Simulation summary

Crystal & Symmetry & Method & Remark & Heat of formation [eV atom⁻¹] & experimental value \\
\hline
LaY$_2$IrO$_7$ & Cmcm, orthorhombic & r2SCAN+rVV10 & doubtful: it includes the strain energy of another functional's geometry & -2.99 & - \\
CoPt & I4$_1$/amd, tetragonal & MS-PBEl & doubtful: it includes the strain energy of another functional's geometry & -0.14 & CoPt (P4/mmm): formation enthalpy = -26.8 kJ/mol (ordered) \\
Ba3CaSr4Cd8 & R3m & PET-OMat-S (machine-learned potential) & doubtful: it relaxed to a cell whose proportions differ from the given one's by over 8% & -0.21 & - \\
W$_3$NbMo$_2$Pt$_2$ & I2$_1$2$_1$2$_1$, orthorhombic & PET-OMAD-S (machine-learned potential) & - & -0.07 & - \\
TiSnPtSe$_6$ & P312, trigonal & r2SCAN & doubtful: it includes the strain energy of another functional's geometry & -0.67 & - \\
LaScAs$_2$Te$_2$ & Pmn2$_1$, orthorhombic & LDA & doubtful: it includes the strain energy of another functional's geometry & -1.17 & - \\
Si$_3$Ge$_2$C$_3$ & C2, monoclinic & r2SCAN & - & 0.25 & - \\
B$_4$AsP$_3$ & P-43m, cubic & WC & - & -0.33 & - \\